Computed values

We ran r2SCAN on LaRhZn3 in P21/m, monoclinic and found that its absorptive part of the interband relative permittivity at 0.5 eV is 59, its absorptive part of the interband relative permittivity at 0.75 eV is 42, its absorptive part of the interband relative permittivity at 1 eV is 38, its absorptive part of the interband relative permittivity at 1.25 eV is 29, its absorptive part of the interband relative permittivity at 1.5 eV is 26 and its absorptive part of the interband relative permittivity at 2 eV is 21.
We ran r2SCAN on TaVNiPt in Pmmm and found that its absorptive part of the interband relative permittivity at 0.5 eV is 44, its absorptive part of the interband relative permittivity at 0.75 eV is 45, its absorptive part of the interband relative permittivity at 1 eV is 42, its absorptive part of the interband relative permittivity at 1.25 eV is 45, its absorptive part of the interband relative permittivity at 1.5 eV is 35 and its absorptive part of the interband relative permittivity at 2 eV is 28.
When SrCa2MgAu4 in R-3m is calculated with r2SCAN, the absorptive part of the interband relative permittivity at 3 eV is 6.9 and the absorptive part of the interband relative permittivity at 5 eV is 4.1.
We ran r2SCAN on Ca2PtP2 in C2/m, monoclinic and found that its absorptive part of the interband relative permittivity at 0.5 eV is 3.8, its absorptive part of the interband relative permittivity at 0.75 eV is 5.3, its absorptive part of the interband relative permittivity at 1 eV is 10, its absorptive part of the interband relative permittivity at 1.25 eV is 9.1, its absorptive part of the interband relative permittivity at 1.5 eV is 11 and its absorptive part of the interband relative permittivity at 2 eV is 10.
We ran r2SCAN on ScHf2NbN4 in P2/m, monoclinic and found that its absorptive part of the interband relative permittivity at 3 eV is 2.4 and its absorptive part of the interband relative permittivity at 5 eV is 3.6.
We ran r2SCAN on Sc3GaS2 in Immm and found that its absorptive part of the interband relative permittivity at 3 eV is 9.2 and its absorptive part of the interband relative permittivity at 5 eV is 4.6.
When Ba2Pt4GaGe3 in P-4m2, tetragonal is calculated with r2SCAN, the absorptive part of the interband relative permittivity at 3 eV is 7.2 and the absorptive part of the interband relative permittivity at 5 eV is 6.4.
We ran r2SCAN on Ca2Ag6Ga3 in P-62m, hexagonal and found that its absorptive part of the interband relative permittivity at 0.5 eV is 95, its absorptive part of the interband relative permittivity at 0.75 eV is 46, its absorptive part of the interband relative permittivity at 1 eV is 27, its absorptive part of the interband relative permittivity at 1.25 eV is 27, its absorptive part of the interband relative permittivity at 1.5 eV is 28 and its absorptive part of the interband relative permittivity at 2 eV is 15.
When Pt9CuSb2 in P4/mmm is calculated with r2SCAN, the absorptive part of the interband relative permittivity at 0.5 eV is 34, the absorptive part of the interband relative permittivity at 0.75 eV is 37, the absorptive part of the interband relative permittivity at 1 eV is 43, the absorptive part of the interband relative permittivity at 1.25 eV is 46, the absorptive part of the interband relative permittivity at 1.5 eV is 44 and the absorptive part of the interband relative permittivity at 2 eV is 37.
When Sr2AuZn3Ge4 in P-4m2 is calculated with r2SCAN, the absorptive part of the interband relative permittivity at 0.5 eV is 80, the absorptive part of the interband relative permittivity at 0.75 eV is 43, the absorptive part of the interband relative permittivity at 1 eV is 29, the absorptive part of the interband relative permittivity at 1.25 eV is 15, the absorptive part of the interband relative permittivity at 1.5 eV is 9.5 and the absorptive part of the interband relative permittivity at 2 eV is 15.
When SrTaO3 in P4/mbm, tetragonal is calculated with r2SCAN, the absorptive part of the interband relative permittivity at 3 eV is 0.41 and the absorptive part of the interband relative permittivity at 5 eV is 0.39.
We ran r2SCAN on Li2BaCd2Ge2 in R-3m, rhombohedral and found that its absorptive part of the interband relative permittivity at 3 eV is 12 and its absorptive part of the interband relative permittivity at 5 eV is 6.5.
We ran r2SCAN on CaAgZn4 in F-43m and found that its absorptive part of the interband relative permittivity at 0.5 eV is 30, its absorptive part of the interband relative permittivity at 0.75 eV is 75, its absorptive part of the interband relative permittivity at 1 eV is 72, its absorptive part of the interband relative permittivity at 1.25 eV is 33, its absorptive part of the interband relative permittivity at 1.5 eV is 36 and its absorptive part of the interband relative permittivity at 2 eV is 29.
When La8NiAl2 in C2/m, monoclinic is calculated with r2SCAN, the absorptive part of the interband relative permittivity at 3 eV is 12 and the absorptive part of the interband relative permittivity at 5 eV is 4.9.
When Mg3Si2 in P43212, tetragonal is calculated with r2SCAN, the absorptive part of the interband relative permittivity at 0.5 eV is 33, the absorptive part of the interband relative permittivity at 0.75 eV is 50, the absorptive part of the interband relative permittivity at 1 eV is 55, the absorptive part of the interband relative permittivity at 1.25 eV is 53, the absorptive part of the interband relative permittivity at 1.5 eV is 39 and the absorptive part of the interband relative permittivity at 2 eV is 33.
When Ca3GaAlGe2 in Imm2, orthorhombic is calculated with r2SCAN, the absorptive part of the interband relative permittivity at 0.5 eV is 2.9, the absorptive part of the interband relative permittivity at 0.75 eV is 5.4, the absorptive part of the interband relative permittivity at 1 eV is 10, the absorptive part of the interband relative permittivity at 1.25 eV is 12, the absorptive part of the interband relative permittivity at 1.5 eV is 8.5 and the absorptive part of the interband relative permittivity at 2 eV is 15.
When Sr2RhTiO6 in Fm-3m is calculated with r2SCAN, the absorptive part of the interband relative permittivity at 0.5 eV is 1.0, the absorptive part of the interband relative permittivity at 0.75 eV is 0.21, the absorptive part of the interband relative permittivity at 1 eV is 0.06, the absorptive part of the interband relative permittivity at 1.25 eV is 0.03, the absorptive part of the interband relative permittivity at 1.5 eV is 0.04 and the absorptive part of the interband relative permittivity at 2 eV is 0.57.
When Y4Au3Ga in Pmm2, orthorhombic is calculated with r2SCAN, the absorptive part of the interband relative permittivity at 3 eV is 5.3 and the absorptive part of the interband relative permittivity at 5 eV is 7.5.
When Sr2PdCu in P21/m is calculated with r2SCAN, the absorptive part of the interband relative permittivity at 0.5 eV is 16, the absorptive part of the interband relative permittivity at 0.75 eV is 14, the absorptive part of the interband relative permittivity at 1 eV is 17, the absorptive part of the interband relative permittivity at 1.25 eV is 16, the absorptive part of the interband relative permittivity at 1.5 eV is 16 and the absorptive part of the interband relative permittivity at 2 eV is 11.
We ran r2SCAN on TiMnPtGa in F-43m, cubic and found that its absorptive part of the interband relative permittivity at 3 eV is 14 and its absorptive part of the interband relative permittivity at 5 eV is 11.
When La3Ta2N6 in I4/mmm, tetragonal is calculated with r2SCAN, the absorptive part of the interband relative permittivity at 0.5 eV is 0.82, the absorptive part of the interband relative permittivity at 0.75 eV is 0.74, the absorptive part of the interband relative permittivity at 1 eV is 1.3, the absorptive part of the interband relative permittivity at 1.25 eV is 2.4, the absorptive part of the interband relative permittivity at 1.5 eV is 2.1 and the absorptive part of the interband relative permittivity at 2 eV is 1.5.
When LaPd2Al2 in P4/nmm, tetragonal is calculated with r2SCAN, the absorptive part of the interband relative permittivity at 3 eV is 5.2 and the absorptive part of the interband relative permittivity at 5 eV is 6.1.
We ran r2SCAN on Nb4CoNi in P4/mcc, tetragonal and found that its absorptive part of the interband relative permittivity at 0.5 eV is 109, its absorptive part of the interband relative permittivity at 0.75 eV is 78, its absorptive part of the interband relative permittivity at 1 eV is 62, its absorptive part of the interband relative permittivity at 1.25 eV is 49, its absorptive part of the interband relative permittivity at 1.5 eV is 40 and its absorptive part of the interband relative permittivity at 2 eV is 30.
We ran r2SCAN on Y3PdGa3 in C2/m, monoclinic and found that its absorptive part of the interband relative permittivity at 0.5 eV is 52, its absorptive part of the interband relative permittivity at 0.75 eV is 47, its absorptive part of the interband relative permittivity at 1 eV is 38, its absorptive part of the interband relative permittivity at 1.25 eV is 27, its absorptive part of the interband relative permittivity at 1.5 eV is 20 and its absorptive part of the interband relative permittivity at 2 eV is 12.